First-principles data

clean (110) surface of tungsten, reaction Hf(NMe2)4 → C8H23HfN4* + H* (by C-H scission; Hf(NMe2)4 = tetrakis(dimethylamido)hafnium) at a full inhibitor layer of pentanenitrile (bound by BuCN → C5H8N* + ½ H2; 2.7 per nm²), 10 Pa gas pressure, 1.48 nm² cell by transition-state theory on r²SCAN+rVV10 (remark: not checked against measurements; a product has no bond to the surface, and might desorb; assumes that the H is carried off; with estimated vibrations) -> lg(r_net / s⁻¹) per site, competing pathways excluded, T = 150 °C -8.0, lg(r_net / s⁻¹) per site, competing pathways excluded, T = 250 °C -7.8, lg(r_net / s⁻¹) per site, competing pathways excluded, T = 350 °C -7.6